| Compound | System | Method | Remark | Result |
|---|---|---|---|---|
| (101)-oriented α-cristobalite SiO₂ capped with 4.9 Cl atoms per nm² of surface | reaction Cl* + HfCp(NMe2)3 → NMe2* + Hf(C5H5)Cl(NMe2)2 (HfCp(NMe2)3 = (cyclopentadienyl)tris(dimethylamido)hafnium), in-plane cell area 1.63 nm² | HSE06-D3(BJ)//r2SCAN+rVV10 | not checked against measurements | reaction energy (from the separated reactants to the adsorbed products) -1.62 eV; reaction energy (from the separated reactants to the separated products) -1.10 eV; desorption energy of the gaseous product 0.52 eV |
| a-InGaZnO₄ with a surface OH coverage of 6.9 per nm² | MoF6 adsorbed, in-plane cell area 1.16 nm² | transition-state theory on HSE06-D3(BJ)//r2SCAN+rVV10 | not checked against measurements; a lower, reacted state exists; includes a rearrangement of the surface; one patch of a glass that a learned potential made; the slab has a lower form | Arrhenius activation energy of molecular desorption (250 °C) 2.09 eV; log10 of the rate constant of molecular desorption in s⁻¹ (150 °C) -7.0; log10 of the rate constant of molecular desorption in s⁻¹ (250 °C) -2.2; log10 of the rate constant of molecular desorption in s⁻¹ (350 °C) 1.0; log10 of the rate constant of molecular desorption in s⁻¹ (450 °C) 3.3 |
| bare Mo(110) slab | reaction MoO2Cl2 → MoO2Cl* + Cl* at a full inhibitor layer of benzoic acid (bound by PhCOOH → C7H5O2* + ½ H2; 2.0 per nm²), less one molecule per cell,, 1.54 nm² periodic slab, gas held at 10 Pa | transition-state theory on rev-vdW-DF2//r2SCAN+rVV10 | not checked against measurements; with estimated vibrations | log10 of the forward rate per site in s⁻¹, ignoring the reverse reaction (400 °C) 4.2 |
| clean TiN(100) | reaction [C2H5S]* + Ru(tmm)(CO)3 → [C2H5S]Ru(tmm)(CO)2* + CO (Ru(tmm)(CO)3 = tricarbonyl(trimethylenemethane)ruthenium) at a full inhibitor layer of diethyl disulfide (bound by Et2S2 → 2 C2H5S*; 2.8 per nm²), 1.78 nm² periodic slab, gas held at 10 Pa | transition-state theory on optB88-vdW//r2SCAN+rVV10 | not checked against measurements; a higher saddle may lie on the way; from a constrained structure, not a true saddle; its electronic state is in doubt; other bonds change too; with estimated vibrations | log10 of the net rate per site in s⁻¹, ignoring competing reactions (150 °C) -25.9; log10 of the net rate per site in s⁻¹, ignoring competing reactions (250 °C) -21.4; log10 of the net rate per site in s⁻¹, ignoring competing reactions (350 °C) -18.3 |
| a-HfO₂ with a surface OH coverage of 6.7 per nm² | reaction HfCl4 → HfCl3* + Cl* at a full inhibitor layer of pinacolborane (bound by HBpin + H* → BC6H12O2* + H2; 3.3 per nm²), in-plane cell area 1.19 nm² | r2SCAN+rVV10 | not checked against measurements; one patch of a glass that a learned potential made; the top may be a constrained point on the way into the layer | transition-state energy (relative to the separated reactants) 2.77 eV; shift of the transition-state energy by the inhibitor (inhibited less uninhibited surface, each at its best site) 5.04 eV |
| amorphous Si3N4 with 4.3 NH2 and 4.3 NH per nm² | reaction N-H* + NiCp2 → N-Ni(C5H5)* + CpH (NiCp2 = bis(cyclopentadienyl)nickel), 1.16 nm² cell, gas at 10 Pa | transition-state theory on HSE06-D3(BJ)//r2SCAN+rVV10 | r2SCAN+rVV10 missed its lab check on sticking probabilities; a lower path may exist; a spin crossing wasn't calculated; its edge-sharing tetrahedra may be unusually reactive; one patch of a glass that a learned potential made; the slab has a lower form | log10 of the net rate per site in s⁻¹, ignoring competing reactions (150 °C) -13.7; log10 of the net rate per site in s⁻¹, ignoring competing reactions (250 °C) -11.5; log10 of the net rate per site in s⁻¹, ignoring competing reactions (350 °C) -10.0; log10 of the net rate per site in s⁻¹, ignoring competing reactions (450 °C) -8.9 |
| hydrogen-passivated Si₀.₅Ge₀.₅(100)-(2×1) surface with a single H on every dimer atom | reaction Si-H* + Hf(NEtMe)4 → Si-NEtMe* + HfH(NEtMe)3 (Hf(NEtMe)4 = tetrakis(ethylmethylamido)hafnium), 1.22 nm² periodic slab, gas held at 10 Pa | transition-state theory on optB88-vdW//r2SCAN+rVV10 | r2SCAN+rVV10 missed its lab check on sticking probabilities; a lower path may exist; crowded by its periodic images; one random arrangement of the alloy; with estimated vibrations | log10 of the rate constant of the reaction from the adsorbed state in s⁻¹ (250 °C) 4.2 |
| amorphous MoO₃ with 4.1 OH/nm² (model of the native oxide on Mo) | tetrakis(dimethylamido)hafnium adsorbed on a full inhibitor layer of pyridine (bound by pyridine → C5H4N* + H*; 2.0 per nm²), in-plane cell area 1.46 nm² | transition-state theory on optB88-vdW//r2SCAN+rVV10 | not checked against measurements; one patch of a glass that a learned potential made; with estimated vibrations | Arrhenius activation energy of molecular desorption (250 °C) 1.21 eV; log10 of the rate constant of molecular desorption in s⁻¹ (150 °C) 4.7; log10 of the rate constant of molecular desorption in s⁻¹ (250 °C) 7.5; log10 of the rate constant of molecular desorption in s⁻¹ (350 °C) 9.3 |
| hydroxylated rutile SnO2(110), with 4.7 terminal OH and 4.7 bridging OH per nm² | MoCl5 adsorbed on a full inhibitor layer of (dimethylamino)trimethylsilane (bound by SiMe3(NMe2) + H* → SiC3H9* + C2H7N; 2.3 per nm²), 1.29 nm² cell | optB88-vdW//r2SCAN+rVV10 | not checked against measurements; sensitive to the slab's thickness | molecular adsorption energy (negative if bound) -0.50 eV |
| bare Cu(111) | reaction [C6H6N]* + Hf(MeCp)2Me2 → Me* + [C6H6N]Hf(MeCp)2Me (Hf(MeCp)2Me2 = dimethylbis(methylcyclopentadienyl)hafnium) at a full inhibitor layer of aniline (bound by aniline → C6H6N* + ½ H2; 5.4 per nm²), less one molecule per cell,, 1.48 nm² cell | r2SCAN+rVV10 | not checked against measurements; a surface atom is drawn up, over an unknown barrier | reaction energy (from the separated reactants to the adsorbed products) 1.40 eV; reaction energy (from the separated reactants to the separated products) 2.50 eV |
| 1 ML H(fcc)/Co(0001) | reaction MoCl5 → MoCl4* + Cl*, in-plane cell area 0.84 nm² | r2SCAN+rVV10 | this method missed its lab check on barriers; the saddle may be that of another motion | transition-state energy (relative to the separated reactants) -0.20 eV |
| bare Ru(0001) slab | reaction [C2H3O2]* + Ru(acac)3 → acac* + [C2H3O2]Ru(acac)2* (Ru(acac)3 = tris(acetylacetonato)ruthenium) at a full inhibitor layer of acetic acid (bound by AcOH → C2H3O2* + ½ H2; 7.6 per nm²), less one molecule per cell,, 1.57 nm² periodic slab, gas held at 10 Pa | transition-state theory on optB88-vdW//r2SCAN+rVV10 | not checked against measurements; from a constrained structure, not a true saddle; its electronic state is in doubt; with estimated vibrations | log10 of the rate constant of the reaction from the adsorbed state in s⁻¹ (250 °C) -46.3 |